c-Zr3N4 (I-43d), (100) surface | r²SCAN+rVV10 | surface energy per unit area: 2.4 J/m^2
trigonal Zr2Nb2Tl2C3 (P-3m1, trigonal), (0001) surface | r²SCAN+rVV10 | surface energy per unit area: 0.9 J/m^2
orthorhombic TaV (Cmmm, orthorhombic), (010) surface | r²SCAN+rVV10 | surface energy per unit area: 2.6 J/m^2
cubic SrAuPb (F-43m, cubic), (110) surface, different surface termination | r2SCAN | surface energy per unit area: 0.7 J/m^2
cubic SrPtSi (P2_13, cubic), (110) surface | r2SCAN | surface energy per unit area: 1.1 J/m^2
normal spinel MgAl2O4, (311) surface | r2SCAN (remark: may be polar) | surface energy per unit area: 2.0 J/m^2 [experiment: MgAl2O4 (spinel, Fd-3m): mean surface energy = 1.8 J/m² (surface enthalpy, average over faces, derived indirectly, oxide melt solution calorimetry)]
triclinic MgMoO3 (P-1, triclinic), (001) surface | r2SCAN | surface energy per unit area: 1.1 J/m^2
tetragonal Ba2Ir3PtSn4 (P4/nmm, tetragonal), (001) surface, different surface termination | PBE | surface energy per unit area: 0.9 J/m^2
tetragonal Sc2Hf2HO (P-4m2, tetragonal), (102) surface | PBE | surface energy per unit area: 1.1 J/m^2
matlockite-type BiOI, (001) surface | r²SCAN+D4 | surface energy per unit area: 0.1 J/m^2
AcPd2Al (Pnma), (101) surface | r2SCAN | surface energy per unit area: 0.9 J/m^2
Ba3ScTe2Se3 (P63/mcm), (21-30) surface | r²SCAN+rVV10 | surface energy per unit area: 0.6 J/m^2
cubic NbO (Pm-3m, cubic), (100) surface | r2SCAN | surface energy per unit area: 1.7 J/m^2
β-PbO2, (101) surface | r²SCAN+rVV10 | surface energy per unit area: 1.2 J/m^2
cubic BaSn3 (Pm-3m, cubic), (211) surface | PBE (remark: perhaps lowered by a distortion) | surface energy per unit area: 0.3 J/m^2
tetragonal BaPtSi3 (I4mm, tetragonal), (110) surface | PBE | surface energy per unit area: 0.8 J/m^2
tetragonal La3Ni4Si4 (I4/mmm, tetragonal), (001) surface, nonmagnetic calculation | r²SCAN+rVV10 | surface energy per unit area: 0.6 J/m^2
orthorhombic VS (Pmmn, orthorhombic), (001) surface | r²SCAN+rVV10 | surface energy per unit area: 1.3 J/m^2
cubic CeRu3C (Pm-3m, cubic), (111) surface | r2SCAN | surface energy per unit area: 2.1 J/m^2
antiperovskite La3AlN (Pm-3m, cubic), (110) surface | r²SCAN+rVV10 | surface energy per unit area: 1.1 J/m^2
Hf2ZrBe4H (Imm2), (105) surface | r2SCAN | surface energy per unit area: 2.1 J/m^2
tetragonal Hf2Te (I4/mmm, tetragonal), (112) surface, different surface termination | r²SCAN+rVV10 | surface energy per unit area: 1.6 J/m^2
monoclinic Th2H(NH2)N2 (Cm, monoclinic), (001) surface | r²SCAN+rVV10 | surface energy per unit area: 0.3 J/m^2
tetragonal CsBePS4 (I-4, tetragonal), (110) surface | r²SCAN+rVV10 | surface energy per unit area: 0.3 J/m^2